First-principles data

1. RuCo3Ag (R3m, rhombohedral): MACE-MPA-0 (machine-learned potential) (remark: without LO-TO splitting) highest phonon wavenumber at q = 0 (without LO–TO splitting) 228 cm⁻¹
2. C2H4O2SSe (Pc, monoclinic): HSE06+D3(BJ) (remark: without LO-TO splitting) highest phonon wavenumber at q = 0 (without LO–TO splitting) 3220 cm⁻¹